Computed values

## a-Si0.4Al0.31Hf0.29O1.208N0.425
r2SCAN+rVV10 results
remark: a learned potential made the glass
ion-clamped dielectric constant: 3.42
static dielectric constant: 10.1

## a-Ge24As15Te29S32 (at.%)
r2SCAN+rVV10 results
remark: a learned potential made the glass
ion-clamped dielectric constant: 9.06
static dielectric constant: 13.3

## a-(SiO2)0.718(B2O3)0.282
r2SCAN+rVV10 results
remark: a learned potential made the glass; the cells have voids
ion-clamped dielectric constant: 2.13
static dielectric constant: 3.59

## a-(Al2O3)0.695(SiO2)0.305
r2SCAN+rVV10 results
remark: a learned potential made the glass
ion-clamped dielectric constant: 2.71
static dielectric constant: 8.25

## amorphous As32In5Se63
r2SCAN+rVV10 results
remark: a learned potential made the glass
ion-clamped dielectric constant: 8.59
static dielectric constant: 14.4

## amorphous Zn53Sn39Ga8 oxide
r2SCAN+rVV10 results
remark: a learned potential made the glass
ion-clamped dielectric constant: 4.19
static dielectric constant: 15.8

## a-(HfO2)0.615(BaO)0.359(Sc2O3)0.026
r2SCAN+rVV10 results
remark: a learned potential made the glass
ion-clamped dielectric constant: 3.79
static dielectric constant: 18.4

## a-As39S61 (at.%)
r2SCAN+rVV10 results
remark: a learned potential made the glass
ion-clamped dielectric constant: 6.12
static dielectric constant: 8.84

## a-(ZrO2)0.637(TiO2)0.246(Y2O3)0.117
r2SCAN+rVV10 results
remark: a learned potential made the glass
ion-clamped dielectric constant: 4.77
static dielectric constant: 24.8

## a-(HfO2)0.636(ZrO2)0.227(La2O3)0.108(Y2O3)0.028
r2SCAN+rVV10 results
remark: a learned potential made the glass
ion-clamped dielectric constant: 4.41
static dielectric constant: 22.4

## amorphous Al67La33 oxide
r2SCAN+rVV10 results
remark: a learned potential made the glass
ion-clamped dielectric constant: 3.33
static dielectric constant: 14.5

## a-(Al2O3)0.443(Y2O3)0.197(SiO2)0.361
r2SCAN+rVV10 results
remark: a learned potential made the glass
ion-clamped dielectric constant: 2.85
static dielectric constant: 9.31